{"compound": "NiF2(110)", "system": "reaction Ni* + 2 F* + 2 Sn(acac)2(g) → Ni vacancy + Ni(acac)2(g) + 2 SnF(acac)(g) at a top Ni atom (originally bonded to 5 F), 1.20 nm² cell", "method": "RPBE//r2SCAN+rVV10", "remark": "r2SCAN+rVV10 missed its lab check on which materials etch; another spin state is close in energy", "overall reaction energy per atom removed [eV]": 0.16}
{"compound": "amorphous-phase Al2O3, θ(F) = 7.2 nm⁻²", "system": "reaction Al* + 3 F* + 3 H(Me2amd)(g) → Al vacancy + Al(Me2amd)3(g) + 3 HF(g) (Me2amd = N,N'-dimethylacetamidinate) at a top Al atom (originally bonded to 2 O and 2 F), simulation cell with a 1.11 nm² cross-section parallel to the surface", "method": "rev-vdW-DF2//r2SCAN+rVV10", "remark": "r2SCAN+rVV10 missed its lab check on which materials etch; one patch of a glass that a learned potential made; the surface is metastable, as it has a lower form", "overall reaction energy per atom removed [eV]": 3.69}
{"compound": "amorphous HfF4 model", "system": "reaction Hf* + 4 F* + H(Me2amd)(g) → Hf vacancy + HfF3(Me2amd)(g) + HF(g) (Me2amd = N,N'-dimethylacetamidinate) at a top Hf atom (originally bonded to 6 F), simulation cell with a 1.39 nm² cross-section parallel to the surface", "method": "ωB97M-V//r2SCAN+rVV10", "remark": "r2SCAN+rVV10 missed its lab check on which materials etch; one site of one small amorphous model", "overall reaction energy per atom removed [eV]": 3.20}
{"compound": "α-AlF3(01-12) + 1 AlF3", "system": "reaction Al* + 3 F* + 2 H2(g) → AlH2F(g) + 2 HF(g) at the added Al atom (originally bonded to 5 F), simulation cell with a 1.92 nm² cross-section parallel to the surface", "method": "RPBE//r2SCAN+rVV10", "remark": "r2SCAN+rVV10 missed its lab check on which materials etch", "overall reaction energy per atom removed [eV]": 4.90}
{"compound": "(10-14) surface of MgCl2", "system": "reaction Mg* + 2 Cl* + HCOOH(g) → Mg vacancy + MgCl(HCOO)(g) + HCl(g) at a top Mg atom (originally bonded to 5 Cl), simulation cell with a 1.56 nm² cross-section parallel to the surface", "method": "HSE06-D3(BJ)//r2SCAN+rVV10", "remark": "r2SCAN+rVV10 missed its lab check on which materials etch", "overall reaction energy per atom removed [eV]": 3.29}
{"compound": "bare bixbyite-type Y2O3(111)", "system": "reaction Y* + 3 HCl(g) + PMe3(g) → Y vacancy holding 3 H + YCl3(PMe3)(g) at a top Y atom (originally bonded to 5 O), simulation cell with a 1.94 nm² cross-section parallel to the surface", "method": "r2SCAN+rVV10", "remark": "not checked against measurements", "overall reaction energy per atom removed [eV]": -1.70}
{"compound": "bulk NiCl2", "space_group": "R-3m", "system": "etch reaction NiCl2(s) + 2 HCOOH(g) → Ni(HCOO)2(g) + 2 HCl(g)", "method": "r2SCAN+rVV10", "remark": "another spin state is close in energy", "overall reaction energy per atom removed [eV]": 2.95}
{"compound": "(0001) surface of LaF3", "system": "reaction La* + 3 F* + Ga(NMe2)3(g) → La vacancy + LaF2(NMe2)(g) + GaF(NMe2)2(g) at a top La atom (originally bonded to 9 F), simulation cell with a 1.33 nm² cross-section parallel to the surface", "method": "ωB97M-V//r2SCAN+rVV10", "remark": "r2SCAN+rVV10 missed its lab check on which materials etch", "overall reaction energy per atom removed [eV]": 7.34}
{"compound": "(100)-oriented β-ZrF4 surface", "system": "reaction Zr* + 4 F* + H(Me2amd)(g) → Zr vacancy + ZrF3(Me2amd)(g) + HF(g) (Me2amd = N,N'-dimethylacetamidinate) at a top Zr atom (originally bonded to 6 F), simulation cell with a 1.54 nm² cross-section parallel to the surface", "method": "RPBE//r2SCAN+rVV10", "remark": "r2SCAN+rVV10 missed its lab check on which materials etch", "overall reaction energy per atom removed [eV]": 1.21}
{"compound": "amorphous-phase HfO2, θ(F) = 6.7 nm⁻²", "system": "reaction Hf* + 4 F* + 3 C2H6(g) → Hf vacancy + HfF(C2H5)3(g) + 3 HF(g) at a top Hf atom (originally bonded to 5 F and 1 O), simulation cell with a 1.19 nm² cross-section parallel to the surface", "method": "rev-vdW-DF2//r2SCAN+rVV10", "remark": "r2SCAN+rVV10 missed its lab check on which materials etch; one patch of a glass that a learned potential made; the surface is metastable, as it has a lower form", "overall reaction energy per atom removed [eV]": 10.69}
{"compound": "fluorinated beta-Ga2O3(010), 11.6 F/nm²", "system": "reaction Ga* + 3 F* + CH3CN(g) → Ga vacancy + GaF3(CH3CN)(g) at a top Ga atom (originally bonded to 3 F and 2 O), simulation cell with a 1.37 nm² cross-section parallel to the surface", "method": "r2SCAN+rVV10", "remark": "not checked against measurements; the surface is metastable, as it has a lower form", "overall reaction energy per atom removed [eV]": 3.70}
{"compound": "amorphous AlOF model", "system": "reaction Al* + 3 F* + 3 HCOOH(g) → Al vacancy + Al(HCOO)3(g) + 3 HF(g) at a top Al atom (originally bonded to 4 F and 2 O), rebuilt surface, 1.39 nm² simulation cell", "method": "RPBE//r2SCAN+rVV10", "remark": "r2SCAN+rVV10 missed its lab check on which materials etch; one site of one small amorphous model", "overall reaction energy per atom removed [eV]": 3.42}
{"compound": "(01-12) GaF3 at the fivefold site", "system": "reaction Ga* + 3 F* + 2 HNMe2(g) → Ga vacancy + GaF(NMe2)2(g) + 2 HF(g) at a top Ga atom (originally bonded to 5 F), simulation cell with a 2.01 nm² cross-section parallel to the surface", "method": "RPBE//r2SCAN+rVV10", "remark": "r2SCAN+rVV10 missed its lab check on which materials etch", "overall reaction energy per atom removed [eV]": 3.26}
{"compound": "ZnF2(110) with one added ZnF2 unit", "system": "reaction Zn* + 2 F* + Al(CH3)3(g) → ZnF(CH3)(g) + AlF(CH3)2(g) at the added Zn atom (originally bonded to 5 F), 1.65 nm² cell", "method": "HSE06-D3(BJ)//r2SCAN+rVV10", "remark": "r2SCAN+rVV10 missed its lab check on which materials etch", "overall reaction energy per atom removed [eV]": 0.67}
{"compound": "(110) surface of MgF2", "system": "reaction Mg* + 2 F* + DME(g) → Mg vacancy + MgF2(DME)(g) (DME = 1,2-dimethoxyethane) at a top Mg atom (originally bonded to 5 F), simulation cell with a 1.58 nm² cross-section parallel to the surface", "method": "HSE06-D3(BJ)//r2SCAN+rVV10", "remark": "not checked against measurements", "overall reaction energy per atom removed [eV]": 4.26}
{"compound": "(100) ScF3 at the fivefold site", "system": "reaction Sc* + 3 F* + 2 HCOOH(g) → Sc vacancy + ScF(HCOO)2(g) + 2 HF(g) at a top Sc atom (originally bonded to 5 F), simulation cell with a 1.62 nm² cross-section parallel to the surface", "method": "rev-vdW-DF2//r2SCAN+rVV10", "remark": "r2SCAN+rVV10 missed its lab check on which materials etch; the vacancy's form may be peculiar to r2SCAN+rVV10", "overall reaction energy per atom removed [eV]": 4.72}
{"compound": "(100)-oriented β-ZrF4 surface", "system": "reaction Zr* + 4 F* + 2 pyridine(g) → Zr vacancy + ZrF4(py)2(g) (py = pyridine) at a top Zr atom (originally bonded to 6 F), simulation cell with a 1.54 nm² cross-section parallel to the surface", "method": "r2SCAN+rVV10", "remark": "not checked against measurements", "overall reaction energy per atom removed [eV]": 1.30}
{"compound": "ZnO (bulk)", "space_group": "P63mc", "system": "etch reaction ZnO(s) + 2 Htfac(g) → Zn(tfac)2(g) + H2O(g) (tfac = trifluoroacetylacetonate)", "method": "rev-vdW-DF2//r2SCAN+rVV10", "remark": "only r2SCAN+rVV10 has a lab check's verdict", "overall reaction energy per atom removed [eV]": 0.24}
{"compound": "bulk InF3", "space_group": "R-3c", "system": "etch reaction InF3(s) + 3 Hacac(g) → In(acac)3(g) + 3 HF(g)", "method": "HSE06-D3(BJ)//r2SCAN+rVV10", "remark": "only r2SCAN+rVV10 has a lab check's verdict", "overall reaction energy per atom removed [eV]": 1.72}
{"compound": "fluorine-terminated rutile SnO2(110) at 9.3 F nm⁻²", "system": "reaction Sn* + 4 F* + 2 SiH4(g) → Sn vacancy + SnH2F2(g) + 2 SiH3F(g) at a top Sn atom (originally bonded to 5 O and 1 F), simulation cell with a 1.29 nm² cross-section parallel to the surface", "method": "rev-vdW-DF2//r2SCAN+rVV10", "remark": "r2SCAN+rVV10 missed its lab check on which materials etch; sensitive to the slab's thickness", "overall reaction energy per atom removed [eV]": 2.93}
{"compound": "fluorinated bixbyite In2O3(111), with 3.4 F per nm²", "system": "reaction In* + 3 F* + CH4(g) → In vacancy + InF2(CH3)(g) + HF(g) at a top In atom (originally bonded to 3 O and 3 F), 1.78 nm² cell", "method": "rev-vdW-DF2//r2SCAN+rVV10", "remark": "r2SCAN+rVV10 missed its lab check on which materials etch", "overall reaction energy per atom removed [eV]": 5.87}
{"compound": "Ru(0001) with one atom added on the surface", "system": "reaction Ru* + 4 CO(g) → Ru(CO)4(g) at the added Ru atom (originally bonded to 3 Ru), simulation cell with a 1.57 nm² cross-section parallel to the surface", "method": "RPBE//r2SCAN+rVV10", "remark": "not checked against measurements; its electronic state is in doubt", "overall reaction energy per atom removed [eV]": -3.62}
{"compound": "CoCl2(10-14)", "system": "reaction Co* + 2 Cl* + 2 CH3CN(g) → Co vacancy + CoCl2(CH3CN)2(g) at a top Co atom (originally bonded to 5 Cl), 1.49 nm² cell", "method": "HSE06-D3(BJ)//r2SCAN+rVV10", "remark": "not checked against measurements", "overall reaction energy per atom removed [eV]": 1.27}
{"compound": "surface-fluorinated monoclinic HfO2(-111) (F coverage: 18.3 atoms/nm²)", "system": "reaction Hf* + 4 F* + 3 Hhfac(g) → Hf vacancy + HfF(hfac)3(g) + 3 HF(g) at a top Hf atom (originally bonded to already come out onto the surface, 6.3 Å from its site, and has 6 F), rebuilt surface, 1.31 nm² simulation cell", "method": "HSE06-D3(BJ)//r2SCAN+rVV10", "remark": "r2SCAN+rVV10 missed its lab check on which materials etch; the surface has many rebuilt forms, and lower ones may exist; the surface is metastable, as it has a lower form", "overall reaction energy per atom removed [eV]": 2.18}
{"compound": "YF3 (bulk)", "space_group": "Pnma", "system": "etch reaction YF3(s) + 2 pyridine(g) → YF3(py)2(g) (py = pyridine)", "method": "rev-vdW-DF2//r2SCAN+rVV10", "remark": "only r2SCAN+rVV10 has a lab check's verdict", "overall reaction energy per atom removed [eV]": 1.69}
{"compound": "(001) surface of CuCl2", "system": "reaction Cu* + 2 Cl* + DME(g) → Cu vacancy + CuCl2(DME)(g) (DME = 1,2-dimethoxyethane) at a top Cu atom (originally bonded to 4 Cl), simulation cell with a 1.67 nm² cross-section parallel to the surface", "method": "rev-vdW-DF2//r2SCAN+rVV10", "remark": "not checked against measurements; a lower magnetic state may exist; its electronic state is in doubt", "overall reaction energy per atom removed [eV]": 2.02}
{"compound": "δ-phase ZnCl2(100)", "system": "reaction Zn* + 2 Cl* + CH3CN(g) → Zn vacancy + ZnCl2(CH3CN)(g) at a top Zn atom (originally bonded to 4 Cl), simulation cell with a 1.82 nm² cross-section parallel to the surface", "method": "r2SCAN+rVV10", "remark": "not checked against measurements", "overall reaction energy per atom removed [eV]": 1.90}